crystal & system & method & remark & result \\
\hline
gas-phase reaction WCl$_6$ + PH$_3$ → W(PH$_2$)Cl$_5$ + HCl & - & PBE0-D3(BJ)//ωB97X-D3(BJ) & the same calculation in ωB97M-V missed its lab check on transition metals' reaction enthalpies & Δ$_r$H(298 K) 50.0 kJ mol⁻¹ \\
gas-phase reaction SiH$_2$I$_2$ + H$_2$O$_2$ → SiHI$_2$OOH + H$_2$ & - & PBE0-D3(BJ)//ωB97X-D3(BJ) & - & Δ$_r$H(298 K) -70.5 kJ mol⁻¹ \\
AlH(CH$_3$)Cl + AlH$_3$ → AlH$_2$Cl + AlH$_2$(CH$_3$) (gas-phase ligand exchange) & - & PW6B95-D3(BJ)//ωB97X-D3(BJ) & not checked against measurements & Δ$_r$H(298 K) 5.0 kJ mol⁻¹ \\
gas-phase protolysis Hf(N(CH3)2)3Cp + HCOOH → Hf(N(CH3)2)3(HCOO) + CpH & - & PBE0-D3(BJ)//ωB97X-D3(BJ) & the same calculation in ωB97M-V missed its lab check on transition metals' reaction enthalpies & Δ$_r$H(298 K) -21.1 kJ mol⁻¹ \\
Mo(N(CH$_3$)$_2$)4 + AlH$_3$ → MoH(N(CH$_3$)$_2$)3 + AlH$_2$(N(CH$_3$)$_2$) (gas phase) & - & PBE0-D3(BJ)//ωB97X-D3(BJ) & not checked against measurements & Δ$_r$H(298 K) -22.3 kJ mol⁻¹ \\
Sn(CH$_3$)$_4$ + Si$_2$H$_6$ → Sn(SiH$_3$)(CH$_3$)$_3$ + SiH$_3$CH$_3$ (silylation, gas phase) & - & PBE0-D3(BJ)//ωB97X-D3(BJ) & not checked against measurements & Δ$_r$H(298 K) -37.1 kJ mol⁻¹ \\
Ta(CH$_3$)$_3$Cl$_2$ + CH$_3$ → Ta(CH$_2$)(CH$_3$)$_2$Cl$_2$ + CH$_4$ (abstraction, gas phase) & - & r2SCAN-D4//ωB97X-D3(BJ) & the same calculation in ωB97M-V missed its lab check on transition metals' reaction enthalpies & Δ$_r$H(298 K) -32.7 kJ mol⁻¹ \\
gas-phase abstraction Ir(EtCp)(CO)2 + OH → Ir(cyclo[C(CHCH$_3$)CHCHCHCH])(CO)$_2$ + H$_2$O & - & PW6B95-D3(BJ)//ωB97X-D3(BJ) & the same calculation in ωB97M-V missed its lab check on transition metals' reaction enthalpies & Δ$_r$H(298 K) -126.5 kJ mol⁻¹ \\
gas-phase reaction GaHF$_2$ + H$_2$ → GaH$_2$F + HF & - & ωB97M-V//ωB97X-D3(BJ) & - & Δ$_r$H(298 K) 75.4 kJ mol⁻¹; Δ$_r$G(100 °C, 1 bar) 68.6 kJ mol⁻¹; Δ$_r$G(200 °C, 1 bar) 67.0 kJ mol⁻¹; Δ$_r$G(300 °C, 1 bar) 65.6 kJ mol⁻¹; Δ$_r$G(400 °C, 1 bar) 64.3 kJ mol⁻¹ \\
gas-phase abstraction Rh(EtCp)(CO)2 + O → Rh(cyclo[C(CHCH3)CHCHCHCH])(CO)2 + OH & - & PBE0-D3(BJ)//ωB97X-D3(BJ) & the same calculation in ωB97M-V missed its lab check on transition metals' reaction enthalpies & Δ$_r$H(298 K) -72.6 kJ mol⁻¹ \\
gas-phase abstraction TaH3Cp2 + Cl → TaH2Cp2 + HCl & - & PBE0-D3(BJ)//ωB97X-D3(BJ) & the same calculation in ωB97M-V missed its lab check on transition metals' reaction enthalpies; strong spin-orbit coupling is left out & Δ$_r$H(298 K) -167.5 kJ mol⁻¹ \\
gas-phase reaction of RhCl(CO) with H$_2$S giving the oxidative-addition product RhH(SH)Cl(CO) & - & PW6B95-D3(BJ)//ωB97X-D3(BJ) & the same calculation in ωB97M-V missed its lab check on transition metals' reaction enthalpies & Δ$_r$H(298 K) -99.7 kJ mol⁻¹ \\
TiH$_2$Br$_2$ + SiH$_4$ → TiH$_3$Br + SiH$_3$Br (gas-phase ligand exchange) & - & PW6B95-D3(BJ)//ωB97X-D3(BJ) & not checked against measurements & Δ$_r$H(298 K) 126.7 kJ mol⁻¹ \\
the gas-phase abstraction Ir(Me-amd)(CO)2 + H → Ir(CH3NC(CH3)NCH2)(CO)2 + H2 & Me-amd: N,N'-dimethylacetamidinate & r2SCAN-D4//ωB97X-D3(BJ) & the same calculation in ωB97M-V missed its lab check on transition metals' reaction enthalpies & Δ$_r$H(298 K) -82.0 kJ mol⁻¹ \\
gas-phase reaction SiH$_2$ClN(CH$_3$)$_2$ + HCl → SiHCl$_2$N(CH$_3$)$_2$ + H$_2$ & - & ωB97M-V//ωB97X-D3(BJ) & - & Δ$_r$H(298 K) -88.3 kJ mol⁻¹; Δ$_r$G(100 °C, 1 bar) -81.0 kJ mol⁻¹; Δ$_r$G(200 °C, 1 bar) -79.3 kJ mol⁻¹; Δ$_r$G(300 °C, 1 bar) -77.8 kJ mol⁻¹; Δ$_r$G(400 °C, 1 bar) -76.5 kJ mol⁻¹ \\
gas-phase reaction MoO$_2$Cl$_2$ + CH$_3$CH$_2$OH → MoO$_2$(CH$_3$CH$_2$O)Cl + HCl & - & PBE0-D3(BJ)//ωB97X-D3(BJ) & the same calculation in ωB97M-V missed its lab check on transition metals' reaction enthalpies & Δ$_r$H(298 K) 2.0 kJ mol⁻¹ \\
gas-phase ligand exchange AlH(CH3)2 + Si(CH3)3(N(CH3)2) → Al(N(CH3)2)(CH3)2 + SiH(CH3)3 & - & PBE0-D3(BJ)//ωB97X-D3(BJ) & not checked against measurements & Δ$_r$H(298 K) -40.4 kJ mol⁻¹ \\
the gas-phase protolysis WO2Cl2 + PH3 → WO2(PH2)Cl + HCl & - & PW6B95-D3(BJ)//ωB97X-D3(BJ) & the same calculation in ωB97M-V missed its lab check on transition metals' reaction enthalpies & Δ$_r$H(298 K) 80.9 kJ mol⁻¹ \\
the gas-phase protolysis PtCl2(CO)2 + CH3SH → Pt(CH3S)Cl(CO)2 + HCl & - & PBE0-D3(BJ)//ωB97X-D3(BJ) & the same calculation in ωB97M-V missed its lab check on transition metals' reaction enthalpies & Δ$_r$H(298 K) -6.4 kJ mol⁻¹ \\
the gas-phase oxidative addition Rh(EtCp) + HI → RhH(EtCp)I & - & ωB97M-V//ωB97X-D3(BJ) & this method missed its lab check on transition metals' reaction enthalpies & Δ$_r$H(298 K) -224.3 kJ mol⁻¹; Δ$_r$G(100 °C, 1 bar) -162.8 kJ mol⁻¹; Δ$_r$G(200 °C, 1 bar) -145.7 kJ mol⁻¹; Δ$_r$G(300 °C, 1 bar) -128.7 kJ mol⁻¹; Δ$_r$G(400 °C, 1 bar) -111.6 kJ mol⁻¹ \\
gas-phase reaction In(OH)F$_2$ + H$_2$O → In(OH)$_2$F + HF & - & PW6B95-D3(BJ)//ωB97X-D3(BJ) & - & Δ$_r$H(298 K) 22.4 kJ mol⁻¹ \\
gas-phase reaction Ti(NH$_2$)$_3$F + NH$_3$ → Ti(NH$_2$)$_4$ + HF & - & PBE0-D3(BJ)//ωB97X-D3(BJ) & the same calculation in ωB97M-V missed its lab check on transition metals' reaction enthalpies & Δ$_r$H(298 K) 116.3 kJ mol⁻¹ \\
gas-phase formation of RuF₄I and AlFI₂ from RuF₅ and AlI₃ via ligand exchange & - & r2SCAN-D4//ωB97X-D3(BJ) & not checked against measurements & Δ$_r$H(298 K) -141.5 kJ mol⁻¹ \\
Rh(CH$_2$CHCH$_2$)$_3$ + Zn(C$_2$H$_5$)$_2$ → Rh(CH$_2$CHCH$_2$)$_2$(C$_2$H$_5$) + Zn(CH$_2$CHCH$_2$)(C$_2$H$_5$) (gas-phase ligand exchange) & - & PBE0-D3(BJ)//ωB97X-D3(BJ) & not checked against measurements & Δ$_r$H(298 K) 52.9 kJ mol⁻¹ \\
gas-phase reaction of Ru(CH$_2$CHCH$_2$)$_2$ with HI giving the oxidative-addition product RuH(CH$_2$CHCH$_2$)$_2$I & - & PBE0-D3(BJ)//ωB97X-D3(BJ) & the same calculation in ωB97M-V missed its lab check on transition metals' reaction enthalpies; a species has a lower, rearranged form & Δ$_r$H(298 K) -172.2 kJ mol⁻¹ \\
gas-phase reaction of Zr(N(CH$_3$)$_2$)4 with OH to form Zr(CH$_3$NCH$_2$)(N(CH$_3$)$_2$)3 and H$_2$O & - & PBE0-D3(BJ)//ωB97X-D3(BJ) & the same calculation in ωB97M-V missed its lab check on transition metals' reaction enthalpies & Δ$_r$H(298 K) -123.4 kJ mol⁻¹ \\
gas-phase reaction Hf(CH3CH(CH3)O)4 + SiH3NHSiH3 → Hf(CH3CH(CH3)O)3(N(SiH3)2) + CH3CH(CH3)OH & second reactant: a molecular model of an imide bridge; surface modeled: silicon nitride & ωB97M-V//ωB97X-D3(BJ) & not checked against measurements & Δ$_r$H(298 K) 38.3 kJ mol⁻¹; Δ$_r$G(100 °C, 1 bar) 41.6 kJ mol⁻¹; Δ$_r$G(200 °C, 1 bar) 41.5 kJ mol⁻¹; Δ$_r$G(300 °C, 1 bar) 41.2 kJ mol⁻¹; Δ$_r$G(400 °C, 1 bar) 40.8 kJ mol⁻¹ \\
gas-phase formation of IrCl₂I and AlClI₂ from IrCl₃ and AlI₃ via ligand exchange & - & r2SCAN-D4//ωB97X-D3(BJ) & not checked against measurements; strong spin-orbit coupling is left out & Δ$_r$H(298 K) -63.4 kJ mol⁻¹ \\
gas-phase abstraction Ru(EtCp)(dmpd) + F → Ru(cyclo[C(CHCH3)CHCHCHCH])(dmpd) + HF & dmpd: 2,4-dimethylpentadienyl & ωB97M-V//ωB97X-D3(BJ) & this method missed its lab check on transition metals' reaction enthalpies & Δ$_r$H(298 K) -181.6 kJ mol⁻¹; Δ$_r$G(100 °C, 1 bar) -193.8 kJ mol⁻¹; Δ$_r$G(200 °C, 1 bar) -197.1 kJ mol⁻¹; Δ$_r$G(300 °C, 1 bar) -200.4 kJ mol⁻¹; Δ$_r$G(400 °C, 1 bar) -203.7 kJ mol⁻¹ \\
gas-phase reaction PtHF$_5$ + H$_2$ → PtH$_2$F$_4$ + HF & - & r2SCAN-D4//ωB97X-D3(BJ) & the same calculation in ωB97M-V missed its lab check on transition metals' reaction enthalpies; a species has a lower, rearranged form; strong spin-orbit coupling is left out & Δ$_r$H(298 K) -354.6 kJ mol⁻¹ \\
gas-phase abstraction V(N(CH$_3$)$_2$)4 + H → V(CH$_3$NCH$_2$)(N(CH$_3$)$_2$)3 + H$_2$ & - & ωB97M-V//ωB97X-D3(BJ) & this method missed its lab check on transition metals' reaction enthalpies; a ground state's spin is unsure & Δ$_r$H(298 K) -109.1 kJ mol⁻¹; Δ$_r$G(100 °C, 1 bar) -125.6 kJ mol⁻¹; Δ$_r$G(200 °C, 1 bar) -129.7 kJ mol⁻¹; Δ$_r$G(300 °C, 1 bar) -133.8 kJ mol⁻¹; Δ$_r$G(400 °C, 1 bar) -137.8 kJ mol⁻¹ \\
gas-phase reaction BCl$_2$F + HF → BClF$_2$ + HCl & - & ωB97M-V//ωB97X-D3(BJ) & - & Δ$_r$H(298 K) -65.8 kJ mol⁻¹; Δ$_r$G(100 °C, 1 bar) -66.3 kJ mol⁻¹; Δ$_r$G(200 °C, 1 bar) -66.3 kJ mol⁻¹; Δ$_r$G(300 °C, 1 bar) -66.3 kJ mol⁻¹; Δ$_r$G(400 °C, 1 bar) -66.2 kJ mol⁻¹ \\